First-principles data

an extra Be atom in amorphous Al2O3, charge +2, mean over cells' lowest sites by r²SCAN (remark: this method missed its lab check; a learned potential made the glass) → distance from Be to its nearest atom 1.55 Å
cubic indium phosphide (F-43m), Be substituting for In at the P core of a 30° Shockley partial, Burgers vector 1/6⟨112⟩, line along ⟨110⟩, glide plane (111), core structure: glide set, with its core atoms paired along the line, one defect per 16.7 Å of line by r²SCAN → distance from Be to its nearest atom (in the bulk, charge -1) 2.26 Å, Löwdin charge of Be (in the bulk, charge -1) 1.37 e
GaAs (F-43m), Be on Ga's site at the Ga core of the 30° Shockley partial, Burgers vector 1/6⟨112⟩, line along ⟨110⟩, glide plane (111), core structure: glide set, with its core atoms paired along the line, one defect per 16.0 Å of line by r²SCAN → distance from Be to its nearest atom (at the core, charge +1) 2.19 Å, Löwdin charge of Be (at the core, charge +1) 1.34 e, distance of its best site from the core's centre (charge +1) 0.8 Å, excess Voronoi volume of its best site in the clean core (charge +1) -0.4 %
cubic copper (Fm-3m), Cu-site Be at the energy barrier top for 1/6[11-2] shear on (111) by r²SCAN → distance from Be to its nearest atom (on the site nearest the fault plane) 2.422 Å, Bader charge of Be (far from the fault) 1.26 e, distance from Be to its nearest atom (far from the fault) 2.494 Å, relaxation volume (far from the fault) -2.8 Å³